PdPtAu (P3m1) | DFT-r2SCAN | EFG tensor eigenvalue V_zz for Pd: -1.50 ×10²¹ V/m² | η of the EFG at Pd: 0.00 | absolute value of eQV_zz/h at the palladium nucleus: 23.9 MHz | highest zero-field quadrupole resonance frequency of the Pd nuclei: 7.18 MHz
YSnF7 (P2_1) | DFT-r2SCAN | EFG tensor eigenvalue V_zz for Y: 4.90 ×10²¹ V/m² | η of the EFG at Y: 0.63 | EFG tensor eigenvalue V_zz for Sn: -2.47 ×10²¹ V/m² | η of the EFG at Sn: 0.78
Ag6Au2Ga (C2/m) | DFT-r2SCAN | EFG tensor eigenvalue V_zz for Ga: 3.97 ×10²¹ V/m² | η of the EFG at Ga: 1 | absolute value of eQV_zz/h at the gallium nucleus: 16.4 MHz | highest zero-field quadrupole resonance frequency of the Ga nuclei: 9.47 MHz
Ni3RhPt4 (I4/mmm) | DFT-r2SCAN | EFG tensor eigenvalue V_zz for Rh: -1.35 ×10²¹ V/m² | η of the EFG at Rh: 0.00
Rh4Sn3Te (Pm) | DFT-r2SCAN | EFG tensor eigenvalue V_zz for Te: -8.95 ×10²¹ V/m² | η of the EFG at Te: 0.60
RbRu(NH3)6(ClO4)2Cl2 (R-3) | r2SCAN+rVV10 | EFG tensor eigenvalue V_zz for Rb: 1.94 ×10²¹ V/m² | η of the EFG at Rb: 0.00 | absolute value of eQV_zz/h at the rubidium nucleus: 6.26 MHz | highest zero-field quadrupole resonance frequency of the Rb nuclei: 3.13 MHz | EFG tensor eigenvalue V_zz for Ru: 22.9 ×10²¹ V/m² | η of the EFG at Ru: 0.00
Sc4Ga5Al (P4/m) | DFT-r2SCAN | EFG tensor eigenvalue V_zz for Sc: -2.80 ×10²¹ V/m² | η of the EFG at Sc: 0.63 | absolute value of eQV_zz/h at the scandium nucleus: 14.9 MHz | highest zero-field quadrupole resonance frequency of the Sc nuclei: 3.06 MHz | EFG tensor eigenvalue V_zz for Al: 0.05 ×10²¹ V/m² | η of the EFG at Al: 0.00
MgTi2Se4 (C2/m) | DFT-r2SCAN | EFG tensor eigenvalue V_zz for Mg: -0.60 ×10²¹ V/m² | η of the EFG at Mg: 0.27 | absolute value of eQV_zz/h at the magnesium nucleus: 2.91 MHz | highest zero-field quadrupole resonance frequency of the Mg nuclei: 0.861 MHz | EFG tensor eigenvalue V_zz for Ti: -2.89 ×10²¹ V/m² | η of the EFG at Ti: 0.05
LaY3Sb4 (Cmmm) | r2SCAN+rVV10 | EFG tensor eigenvalue V_zz for La: -0.52 ×10²¹ V/m² | η of the EFG at La: 0.21 | absolute value of eQV_zz/h at the lanthanum nucleus: 2.57 MHz | highest zero-field quadrupole resonance frequency of the La nuclei: 0.547 MHz
Y2HfCu4Ge4 (Immm) | DFT-r2SCAN | EFG tensor eigenvalue V_zz for Cu: -2.20 ×10²¹ V/m² | η of the EFG at Cu: 0.26 | absolute value of eQV_zz/h at the copper nucleus: 11.7 MHz | highest zero-field quadrupole resonance frequency of the Cu nuclei: 5.93 MHz
C10H8CdCl2N2 (Pban) | r2SCAN+rVV10 | EFG tensor eigenvalue V_zz for Cl: -6.31 ×10²¹ V/m² | η of the EFG at Cl: 0.01 | absolute value of eQV_zz/h at the chlorine nucleus: 12.5 MHz | highest zero-field quadrupole resonance frequency of the Cl nuclei: 6.23 MHz
Rb2TeS (Pnma) | r2SCAN+rVV10 | EFG tensor eigenvalue V_zz for S: 16.4 ×10²¹ V/m² | η of the EFG at S: 0.42 | absolute value of eQV_zz/h at the sulfur nucleus: 27.4 MHz | highest zero-field quadrupole resonance frequency of the S nuclei: 14.1 MHz
CaInPuBr6 (P-31c) | r2SCAN+U | EFG tensor eigenvalue V_zz for Ca: 0.21 ×10²¹ V/m² | η of the EFG at Ca: 0.43 | absolute value of eQV_zz/h at the calcium nucleus: 0.207 MHz | highest zero-field quadrupole resonance frequency of the Ca nuclei: 0.043 MHz | EFG tensor eigenvalue V_zz for In: 0.198 ×10²¹ V/m² | η of the EFG at In: 0.85
PuRhBi (Pnma) | DFT-r2SCAN | EFG tensor eigenvalue V_zz for Rh: 8.13 ×10²¹ V/m² | η of the EFG at Rh: 0.43 | EFG tensor eigenvalue V_zz for Bi: 21.9 ×10²¹ V/m² | η of the EFG at Bi: 0.02 | absolute value of eQV_zz/h at the bismuth nucleus: 223 MHz | highest zero-field quadrupole resonance frequency of the Bi nuclei: 37.2 MHz
SrCrMnP2 (I-4m2) | DFT-r2SCAN | EFG tensor eigenvalue V_zz for P: 2.20 ×10²¹ V/m² | η of the EFG at P: 0.18
FeCuSb (P4/nmm) | DFT-r2SCAN | EFG tensor eigenvalue V_zz for Sb: -9.91 ×10²¹ V/m² | η of the EFG at Sb: 0.00 | absolute value of eQV_zz/h at the antimony nucleus: 130 MHz | highest zero-field quadrupole resonance frequency of the Sb nuclei: 39.0 MHz
Eu(SO4)(OH) (P2_1/c) | DFT-r2SCAN | EFG tensor eigenvalue V_zz for H: 4.05 ×10²¹ V/m² | η of the EFG at H: 0.02 | absolute value of eQV_zz/h at the hydrogen nucleus: 0.280 MHz | highest zero-field quadrupole resonance frequency of the H nuclei: 0.211 MHz | EFG tensor eigenvalue V_zz for S: 1.50 ×10²¹ V/m² | η of the EFG at S: 0.44
Ag2HfAs2O6 (C2/m) | DFT-r2SCAN | EFG tensor eigenvalue V_zz for Ag: 14.3 ×10²¹ V/m² | η of the EFG at Ag: 0.95 | EFG tensor eigenvalue V_zz for Hf: -17.5 ×10²¹ V/m² | η of the EFG at Hf: 0.27 | absolute value of eQV_zz/h at the hafnium nucleus: 1425 MHz | highest zero-field quadrupole resonance frequency of the Hf nuclei: 303 MHz
Mg2RhGa6 (P-3m1) | DFT-r2SCAN | EFG tensor eigenvalue V_zz for Ga: -4.90 ×10²¹ V/m² | η of the EFG at Ga: 0.57 | absolute value of eQV_zz/h at the gallium nucleus: 20.3 MHz | highest zero-field quadrupole resonance frequency of the Ga nuclei: 10.7 MHz
TiTa3Al2C2 (P3m1) | DFT-r2SCAN | EFG tensor eigenvalue V_zz for Ti: 2.18 ×10²¹ V/m² | η of the EFG at Ti: 0.00 | absolute value of eQV_zz/h at the titanium nucleus: 13.0 MHz | highest zero-field quadrupole resonance frequency of the Ti nuclei: 2.78 MHz
CoRuIr (Cmcm) | DFT-r2SCAN | EFG tensor eigenvalue V_zz for Co: -1.61 ×10²¹ V/m² | η of the EFG at Co: 0.02 | absolute value of eQV_zz/h at the cobalt nucleus: 16.3 MHz | highest zero-field quadrupole resonance frequency of the Co nuclei: 3.50 MHz | EFG tensor eigenvalue V_zz for Ru: 1.43 ×10²¹ V/m² | η of the EFG at Ru: 0.73
RbCuCl4 (C2/c) | r2SCAN+rVV10 | EFG tensor eigenvalue V_zz for Rb: 1.67 ×10²¹ V/m² | η of the EFG at Rb: 0.61 | absolute value of eQV_zz/h at the rubidium nucleus: 5.39 MHz | highest zero-field quadrupole resonance frequency of the Rb nuclei: 2.86 MHz | EFG tensor eigenvalue V_zz for Cu: -13.8 ×10²¹ V/m² | η of the EFG at Cu: 0.03
Ba2SrCaAg (P4/mmm) | DFT-r2SCAN | EFG tensor eigenvalue V_zz for Ag: -5.91 ×10²¹ V/m² | η of the EFG at Ag: 0.00
Cs2PdCl4 (P4/mmm) | r2SCAN+rVV10 | EFG tensor eigenvalue V_zz for Cs: 4.77 ×10²¹ V/m² | η of the EFG at Cs: 0.71 | absolute value of eQV_zz/h at the cesium nucleus: 0.396 MHz | highest zero-field quadrupole resonance frequency of the Cs nuclei: 0.080 MHz | EFG tensor eigenvalue V_zz for Cl: 18.0 ×10²¹ V/m² | η of the EFG at Cl: 0.18